DFT results

Compound & Space group & System & Theory & Remark & Surface energy [J m⁻²] \\
\hline
tetragonal NaCuC2 (sodium copper carbide) & P4/mmm & (110) surface, film thickness 10.5 Å & GGA-PBEsol & - & 0.2 \\
LaIrO4 & P21/c & (001) surface, 3.7 Å film & BEEF-vdW & doubtful: it includes the strain energy of another functional's geometry & 0.8 \\
orthorhombic HfNb2Sb (hafnium niobium antimonide) & Cmcm & (001) surface, film thickness 5.3 Å & PET-MAD-S 1.6 (machine-learned potential) & - & 1.9 \\
(001) orthorhombic Bi2 S1 Se2 surface & Pnma & film thickness 17.3 Å & GGA-PBEsol & - & 0.3 \\
(100) tetragonal indium arsenate surface & I41/amd & film thickness 10.3 Å & r²SCAN & - & 0.6 \\
CaZn & R-3m & (11-20) surface, 6.5 Å film & PET-OMat-S (machine-learned potential) & - & 0.6 \\
hexagonal Ni5Al intermetallic & P-62m & (10-10) surface, film thickness 3.7 Å & MACE-MPA-0 (machine-learned potential) & - & 2.4 \\
hexagonal CaMgCu intermetallic & P-62m & (10-10) surface, film thickness 19.5 Å & r²SCAN & - & 0.8 \\
Cs3ClBr2 & P-3m1 & (10-10) surface, 17.4 Å film & PBEsol+D3(BJ) & doubtful: it includes the strain energy of another functional's geometry & 0.4 \\
monoclinic KNaZnO2 (potassium sodium zinc oxide) & C2/c & (110) surface, film thickness 9.7 Å & r2SCAN+D4 & - & 0.7 \\
monoclinic Ta3Nb8 intermetallic & C2/m & (001) surface, film thickness 6.2 Å & HSE12 & doubtful: it includes the strain energy of another functional's geometry & 2.8 \\
Be2Zr & P6/mmm & (10-11) surface, 9.2 Å film & r²SCAN & doubtful: the cells may differ in a second way, such as a distortion that only some of them made, so their differences needn't come from the stated change & 1.9 \\
triclinic FeCo4Ni7 intermetallic & P-1 & (001) surface, film thickness 6.0 Å & r2SCAN+rVV10 & doubtful: it includes the strain energy of another functional's geometry & 2.6 \\
rhombohedral Ca2LaBiO6 (calcium lanthanum bismuth oxide) & R-3 & (11-20) surface, film thickness 12.0 Å & HISS+SOC & doubtful: it includes the strain energy of another functional's geometry & 1.0 \\
rhombohedral Fe3Ir intermetallic & R-3m & (0001) surface, film thickness 5.1 Å & HSE06 & doubtful: it includes the strain energy of another functional's geometry & 2.8 \\
hexagonal Y2RuIn3 intermetallic & P63/mmc & (10-10) surface, film thickness 10.0 Å & GGA-PBEsol & - & 1.1 \\
orthorhombic Ta2SnSe4 (tantalum tin selenide) & Imm2 & (100) surface, film thickness 5.1 Å & vdW-DF2 & doubtful: it includes the strain energy of another functional's geometry & 0.4 \\
(010) monoclinic Al2 Cs2 P2 S1 surface & C2/m & film thickness 7.9 Å & LDA & doubtful: it includes the strain energy of another functional's geometry & 0.5 \\
(110) half-Heusler ZrPdGe surface & - & film thickness 4.3 Å & LDA & doubtful: it includes the strain energy of another functional's geometry & 2.0 \\
tetragonal TiTa2NbC4 (titanium tantalum niobium carbide) & P4mm & (110) surface, film thickness 8.8 Å & GGA-PBEsol & - & 1.8 \\
cubic MnIr3 intermetallic & Pm-3m & (111) surface, film thickness 8.7 Å & HSE06 & doubtful: it includes the strain energy of another functional's geometry & 2.1 \\
(11-20) trigonal Br6 Ge1 Rb1 Sc1 surface & P312 & film thickness 14.0 Å & r²SCAN & doubtful: it includes the strain energy of another functional's geometry & 0.1 \\
hexagonal LaRu intermetallic & P63/mmc & (11-20) surface, film thickness 9.7 Å & r²SCAN & - & 1.1 \\
(11-20) trigonal Mg1 Pb2 S1 Se2 surface & P3m1 & film thickness 8.2 Å & HSE06 & - & 0.2 \\
(11-20) hexagonal C2 Nb4 S1 Sn1 surface & P-6m2 & film thickness 8.1 Å & PET-OMat-S (machine-learned potential) & - & 1.9 \\
HfZr2TiN4 & P4mm & (110) surface, 6.7 Å film & HSE06 & doubtful: it includes the strain energy of another functional's geometry & 1.4 \\
monoclinic IrCo2 intermetallic & C2/m & (001) surface, film thickness 17.5 Å & GGA-PBEsol & - & 2.7 \\
hexagonal ScVB4 (scandium vanadium boride) & P6/mmm & (11-20) surface, film thickness 9.1 Å & HSE12 & doubtful: it includes the strain energy of another functional's geometry & 3.4 \\
rhombohedral La2RuSi (lanthanum ruthenium silicide) & R3m & (11-20) surface, film thickness 4.2 Å & optB88-vdW & doubtful: it includes the strain energy of another functional's geometry & 1.0 \\
orthorhombic NbCoB2 (niobium cobalt boride) & Pnma & (010) surface, film thickness 6.3 Å & PET-OMAD-S (machine-learned potential) & - & 3.3 \\
monoclinic RhNiCu2 intermetallic & C2/m & (010) surface, film thickness 6.4 Å & SevenNet-l3i5 (machine-learned potential) & - & 1.9 \\
tetragonal Mg4HfAg5 intermetallic & P4/mmm & (110) surface, film thickness 9.0 Å & r²SCAN & - & 1.1 \\